Task: estimate the v2-sregTM result for rhombohedral Fe2Co2Ge in R-3m, #166.
Answer: electronic density of states near the Fermi level (within about 0.2 eV) 0.575 states/eV per atom, spin polarisation near the Fermi level -31.92 % and largest local spin magnetic moment μ_spin 2.605 μB

Task: estimate the GAM result for cubic MgTiIrGa in F-43m, #216.
Answer: orientationally averaged effective hole mass (harmonic average) 0.818 mₑ

Q: What does PET-OMAD-S (machine-learned potential) give for AlB2As2Sb in P3m1?
A: The bulk modulus B is 89 GPa.

Q: What does r²SCAN+D3(BJ) give for a free-standing 2D crystal of monoclinic NbMoS3Se in Cm, #8 (2 monolayers)?
A: The work function φ is 5.94 eV.

Q: What does HSE give for a neutral S antisite on the Hg site (SHg) in orthorhombic Cd4Hg2S5Te in C222, #21 (24-atom cell, chemical potentials of the pure elements) (remark: doubtful: it includes the strain energy of another functional's geometry)?
A: The formation energy E_f is 2.44 eV.

Q: What does GGA-PBEsol give for a neutral vacancy on the Pd sublattice (VPd) (site 1 of 5) in tetragonal Pd12CuSb3 in P4/mmm, #123 (32-atom cell, chemical potentials of the pure elements)?
A: The formation energy E_f is 1.48 eV.

Task: estimate the GGA-PBEsol result for a neutral vacancy on the Ni sublattice (VNi) (site 2 of 2) in hexagonal FePdNi6 in P-6m2, #187 (24-atom cell, chemical potentials of the pure elements).
Answer: formation energy E_f 1.54 eV

Q: What does PET-MAD-S 1.6 (machine-learned potential) give for Mo4As5P in Cm?
A: The bulk modulus B is 122 GPa.

Q: What does r²SCAN+rVV10 give for a Fe-for-Rh substitution (FeRh) in tetragonal ScRhPtSn in I-4m2, #119 (1 out of 8)?
A: The electronic density of states near the Fermi level (within about 0.4 eV) is 0.402 states/eV per atom.

Q: What does GGA-PBEsol give for Li substituting for Ag in Mg4RhAg in P4/mmm (1 in 4) (remark: doubtful)?
A: The electronic density of states near the Fermi level (within about 0.4 eV) is 0.316 states/eV per atom.

Q: What does GGA-PBEsol give for tetragonal HfTiAg10 in I4/mmm, #139?
A: The volume is 16.9 Å^3/atom.

Task: estimate the HSE12 result for La2ZnVO6 in R-3.
Answer: largest local spin magnetic moment μ_spin 0.842 μB

Q: What does HISS give for the (11-20) surface of ZrAuCu in P-6m2 (11.2 Å film)?
A: The work function φ is 4.28 eV.

Q: What does LDA give for a Sb-for-Ge substitution (SbGe) (site 2 of 5) in triclinic Sn2Ge5 in P-1, #2 (1 out of 20) (remark: doubtful)?
A: The substitutional energy is 0.57 eV.

Task: estimate the GGA-PBEsol result for a B-for-Al substitution (BAl) (site 3 of 4) in monoclinic In3Al4P6As in Cm, #8 (1 out of 12).
Answer: substitutional energy 1.84 eV

Q: What does r²SCAN give for a neutral Zr-on-Hf antisite (site 1 of 2) in Hf2Zr2TiN5 in I4mm (50-atom cell, from the pure elements)?
A: The formation energy E_f is -0.15 eV.

Task: estimate the r²SCAN+SOC result for a neutral vacancy on the Sn sublattice (v_{Sn}) in cubic V6AlSn in Pm-3, #200 (32-atom cell, chemical potentials of the pure elements).
Answer: formation energy E_f 3.75 eV

Task: estimate the HSE result for an Ir-for-Si substitution (IrSi) in α-quartz SiO2 in P3_221, #154 (1 out of 9).
Answer: unit cell dimension c 5.723 Å, mean distance between the dopant and its 4 nearest neighbours 1.882 Å and ΔV/V (per-atom volumes) 2.579 %

Q: What does PET-MAD-S 1.6 (machine-learned potential) give for Hf2TiMo9 in Immm?
A: The volume is 16.5 Å^3/atom.

Task: estimate the MS-PBEl result for the (110) surface of tetragonal NbRh2Al3 in P4/mmm, #123 (film thickness 8.3 Å).
Answer: electronic density of states near the Fermi level (within about 0.2 eV) 0.625 states/eV per atom

Task: estimate the AM05 result for trigonal Ba3FeTaNbO9 in P3m1, #156.
Answer: electronic density of states near the Fermi level (within about 0.4 eV) 0.188 states/eV per atom, spin polarisation near the Fermi level -99.68 % and largest local spin magnetic moment μ_spin 3.642 μB

Q: What does GGA-PBEsol give for a Ti-for-Zr substitution (TiZr) in rhombohedral Zr2PdAl3 in R-3m, #166 (1 out of 8)?
A: The electronic density of states near the Fermi level (within about 0.4 eV) is 0.885 states/eV per atom.

Q: What does PBEsol+DMFT give for tetragonal Cu5NiSb2 in I4/mmm, #139?
A: The highest long-lived on-site d-electron moment in the paramagnetic (PM) phase is 0.113 μB, the largest unscreened (instantaneous) d-shell local moment is 0.956 μB and the quasiparticle mass enhancement 1/Z is 1.173.

Q: What does HSE12s+SOC give for the (100) surface of Cs2ZnSnTe4 in I-42m (9.0 Å film)?
A: The electron affinity (EA) is 3.53 eV.

Task: estimate the r²SCAN result for a neutral Co antisite on the Si site (CoSi) in orthorhombic HfCoSi in Pnma, #62 (24 atoms per supercell).
Answer: electronic density of states near the Fermi level (within about 0.4 eV) 0.682 states/eV per atom

Q: What does r²SCAN give for the (010) surface of orthorhombic AgInTiS3 in Cmcm, #63 (film thickness 22.7 Å)?
A: The VBM depth below vacuum is 4.39 eV.

Task: estimate the r²SCAN-L result for K3TiTa2O9 in P-3m1.
Answer: electronic density of states near the Fermi level (within about 0.4 eV) 0.389 states/eV per atom

Task: estimate the LDA result for a Se-for-Al substitution (SeAl) in cubic AlSb in F-43m, #216 (1 out of 27) (remark: doubtful: it includes the strain energy of another functional's geometry).
Answer: substitutional energy 1.93 eV

Q: What does LDA give for tetragonal Sr3SiO5 in P4/ncc, #130 (remark: doubtful: it includes the strain energy of another functional's geometry)?
A: The formation energy per atom is -3.44 eV atom⁻¹.

Task: estimate the r²SCAN result for a neutral vacancy on the Al sublattice (VAl) in triclinic Ga3AlAsSb3 in P1, #1 (32-atom cell, chemical potentials of the pure elements).
Answer: formation energy E_f 2.57 eV

Q: What does SevenNet-0+D3(BJ) (machine-learned potential) give for K4H3F in I4/mmm?
A: The minimum optical phonon frequency ω_min at the Γ point (imaginary modes negative) is 82.19 cm-1.

Q: What does HSE give for a Si-for-Ge substitution (SiGe) in tetragonal Sr3GeO5 in I4/mcm, #140 (1 out of 4)?
A: The calculated largest energy gap near the Fermi level is 4.630 eV and the calculated energy gap between occupied and unoccupied states is 4.630 eV.